{"compound": "orthorhombic TcZrB₄", "space_group": "Cmmm", "method": "DFT-r2SCAN", "volume per atom [Å^3/atom]": 9.6}
{"compound": "Tm2PtZn3", "space_group": "R-3m", "method": "DFT-r2SCAN", "volume per atom [Å^3/atom]": 17.9}
{"compound": "tetragonal Ga₃Co₉Nb₅Ge₂", "space_group": "I4̄m2", "method": "DFT-r2SCAN", "volume per atom [Å^3/atom]": 13.4}
{"compound": "tetragonal ordered LiIn₀.₅Ga₀.₅Sn", "space_group": "P4̄m2", "method": "DFT-r2SCAN", "volume per atom [Å^3/atom]": 23.5}